1. monoclinic Al8Cu4Ca (C2/m), lead atom occupying an aluminum lattice site (Pb_{Al}) (14-fold site), substituted fraction x = 1/16: r2SCAN+SOC density of states within about 0.4 eV of the Fermi energy 0.234 states/eV per atom
2. Sn2V, (0001) slab, ca. 7 Å thick, outermost tin exchanged for germanium: PBEsol+DMFT highest long-lived on-site d-electron moment in the paramagnetic (PM) phase 2.897 μB, largest instantaneous d-electron local moment 3.224 μB
3. YbCuBi (Cmc21): mBEEF density of states within about 0.4 eV of the Fermi energy 0.085 states/eV per atom
4. tetragonal GaAgS2, platinum atom occupying a silver lattice site (Pt_{Ag}), substituted fraction x = 1/8: SOGGA11 (remark: doubtful: the moment doesn't fit the electron count, so bands are partly filled on this k-mesh) theoretical energy gap between occupied and unoccupied states 0.000 eV
5. (10-10) hexagonal Al3PdCa2 surface (P63/mmc), 14.5 Å slab: r²SCAN specific surface energy 0.9 J/m^2
6. tetragonal IrNbSr (P4/nmm), zirconium atom occupying a niobium lattice site (Zr_{Nb}), substituted fraction x = 1/8: vdW-DF-cx (remark: doubtful: it includes the strain energy of another functional's geometry) energy of substitution -0.7 eV
7. orthorhombic AlZr3S (Cmcm), lead atom occupying a zirconium lattice site (Pb_{Zr}) (15-fold site), substituted fraction x = 1/18: TM (remark: doubtful: it includes the strain energy of another functional's geometry) energy of substitution 2.2 eV
8. MgHgZn2S4 (Cm): HSE E_f -0.9 eV per atom